DFT results

Pb(001) on TiO2-ended SrTiO3(001) (cubic perovskite structure) / r²SCAN+rVV10 / interfacial spacing d 2.68 Å